Calculated properties

According to DFT-PBEsol, a (001)-oriented pseudobrookite-type Sc$_{2}$TiO$_{5}$ surface (5.0-Å-thick slab) has an E$_{vac}$ − E$_{VBM}$ of 5.0 eV.
At the DFT-HSE06 level, the (10-11) surface of AlP3 (space group R-3m) (10.2 Å film) shows an E$_{vac}$ − E$_{VBM}$ of 5.0 eV.